Within r2SCAN+SOC, Pd<sub>6</sub>AlSb (Amm2) (remark: doubtful: it includes the strain energy of another functional's geometry) is found to have a formation energy of -0.51 eV atom⁻¹.
Sr<sub>3</sub>TiSiO<sub>7</sub> (I4mm) was studied in DFT (LDA) (remark: doubtful: it includes the strain energy of another functional's geometry), where its formation energy equals -3.40 eV atom⁻¹.
Hf<sub>3</sub>Zr<sub>2</sub>TiAg<sub>6</sub> (Cmm2) was studied in DFT (r2SCAN), where its formation energy equals -0.09 eV atom⁻¹.
Ti<sub>5</sub>Mo<sub>3</sub> (P4/mmm) was studied in PET-OMat-S (machine-learned potential), where its formation energy equals -0.05 eV atom⁻¹.
Within hybrid DFT (HSE06), TiSiP (P4/nmm) is found to have a formation energy of -0.72 eV atom⁻¹.
Sr<sub>4</sub>Ru<sub>2</sub>CoNiSi<sub>4</sub> (Aem2) was studied in hybrid DFT (HSE06) (remark: doubtful: it includes the strain energy of another functional's geometry), where its formation energy equals -0.52 eV atom⁻¹.
Mn<sub>4</sub>C<sub>2</sub>PSe (P-6m2) was studied in DFT (r2SCAN), where its formation energy equals -0.16 eV atom⁻¹.
MnCoPt<sub>2</sub>Ni<sub>2</sub> (P2/m) was studied in hybrid DFT (HSE06) (remark: doubtful), where its formation energy equals -0.44 eV atom⁻¹.
Within r2SCAN+rVV10, PdCrSe4 (P2/m) is found to have a formation energy of -0.48 eV atom⁻¹.
Hf<sub>2</sub>Zr<sub>2</sub>NbN<sub>5</sub> (R-3m) was studied in PET-OMat-S (machine-learned potential), where its formation energy equals -1.66 eV atom⁻¹.
Within r2SCAN+rVV10, MoTi<sub>2</sub>SSe<sub>5</sub> (P3m1) is found to have a formation energy of -1.07 eV atom⁻¹.
Within r2SCAN+rVV10, In<sub>2</sub>TeSe (P3m1) is found to have a formation energy of -0.53 eV atom⁻¹.
PtAuPb<sub>2</sub> (R-3m) was studied in SCAN+rVV10, where its formation energy equals -0.07 eV atom⁻¹.
Ba3TiAl2O9 (P-3m1) was studied in optB88-vdW (remark: doubtful: it includes the strain energy of another functional's geometry), where its formation energy equals -3.17 eV atom⁻¹.
Ba4Mg4AlGa3 (I4mm) was studied in DFT (r2SCAN), where its formation energy equals -0.32 eV atom⁻¹.
Within DFT (PBEsol), HfZrTa<sub>4</sub>Mo<sub>2</sub>C<sub>6</sub> (Pm) is found to have a formation energy of -0.54 eV atom⁻¹.